Computed values

Formula	Symmetry	Functional	Result	observed
PdF2 (palladium(II) fluoride)	Im-3m	r2SCAN	D_calc 4.76 g/cm³; energy above the convex hull of competing phases 143 meV atom⁻¹; energy of cohesion 3.22 eV/atom	PdF2 (phase not stated): cohesive energy 3.46 eV per atom (heats of formation); PdF2 (tetragonal, P42/mnm): density 5.76 g/cm³ (298 K)
Cu2Na2SSe	P-6m2	r2SCAN	computed smallest valence-to-conduction band separation at the same k-point 0.44 eV	-